{"formula": "YSc2CuAl3Ge2", "sg": "Amm2", "case": "(010) surface, 5.9 Å film", "xc": "r2SCAN meta-GGA", "vacuum work function [eV]": 3.55}
{"formula": "Ti-W-Al compound Ti2WAl", "sg": "P4/mmm, No. 123", "case": "(110) slab, film 9.1 angstroms in thickness", "xc": "r2SCAN+rVV10", "vacuum work function [eV]": 4.73}